First-principles data

compound  space group  case  theory  remark  principal ⁶³Cu hyperfine value (smallest in size) [MHz]  principal ⁶³Cu hyperfine value (middle in size) [MHz]  principal ⁶³Cu hyperfine value (largest in size) [MHz]  core-polarization part of the isotropic ⁶³Cu hyperfine coupling [MHz]
rutile tin dioxide  P42/mnm  copper dopant on a tin site (Cu_Sn), charge 0, spin 3/2, about C2v symmetry, nucleus: Cu with 6 O at 1.92 to 2.08 Å, part of the defect and with the most spin  HSE06 hybrid DFT  transition-metal guests' couplings missed their lab check; the ground state is unsure; much of the isotropic part may be the PAW potential's error; the orbital term is left out, and may be large  -184  -193  -227  -113
α-quartz silica  P3221  copper–zirconium complex (Cu_i–Zr_Si), charge +2, spin 1/2, about C1 symmetry, nucleus: Cu with 4 O at 1.88 to 2.28 Å, part of the defect and with the most spin  HSE06 hybrid DFT  transition-metal guests' couplings missed their lab check; much of the isotropic part may be the PAW potential's error; the orbital term is left out, and may be large  -42.0  -517  520  -234
B4 zinc oxide  -  silicon–copper complex (Si_Zn–Cu_Zn), charge +2, spin 1/2, about C1 symmetry, nucleus: Cu with 3 O at 1.88 to 1.89 Å, part of the defect and with the most spin  HSE06 hybrid DFT  transition-metal guests' couplings missed their lab check; much of the isotropic part may be the PAW potential's error; the orbital term is left out, and may be large  7.00  38.1  -830  -234
diamond-cubic germanium  Fd-3m  substitutional copper impurity (Cu_Ge), at the measured lattice, charge -1, spin 1, about C3v symmetry, nucleus: Cu with 4 Ge at 2.31 to 2.35 Å, part of the defect and with the most spin  HSE06 hybrid DFT  transition-metal guests' couplings missed their lab check; the ground state is unsure; probably depends on the cell's size; sensitive to the k-mesh; much of the isotropic part may be the PAW potential's error; rough, as it's sensitive to the k-mesh; the orbital term is left out, and may be large  -15.9  -15.9  -92.5  -15.0